Computed values

crystal, space group, method, bulk modulus from hydrostatic compression [GPa]
O6SrV2, C2/m, "r2SCAN, under hydrostatic pressure", 14
TlScSe2, P-3m1, "r2SCAN+rVV10, under hydrostatic pressure", 50
Ga2I4Sr, I4/mmm, "r2SCAN+rVV10, under hydrostatic pressure", 17
Rb2S3Zr, Cmcm, "r2SCAN+rVV10, under hydrostatic pressure", 26